## hexagonal gallium monoxide (GaO) [P6_3/mmc]
DFT-r2SCAN results
bulk modulus: 72 GPa

## TiV5N3 [Cm]
DFT-r2SCAN results
bulk modulus: 274 GPa

## orthorhombic CsZnScS3 [Cmcm]
DFT-PBEsol results
bulk modulus: 35 GPa

## hexagonal Ti2Nb2V3Zn5 [P-6m2]
DFT-PBEsol results
bulk modulus: 145 GPa

## Na3YBr6 [P21/c]
DFT-r2SCAN results
bulk modulus: 19 GPa

## BaCaSi [F-43m]
r2SCAN+rVV10 results
bulk modulus: 30 GPa

## monoclinic Zn13Sb8As2 [C2]
DFT-r2SCAN results
bulk modulus: 50 GPa

## trigonal HgSe2 [P3_121]
r2SCAN+rVV10 results
bulk modulus: 24 GPa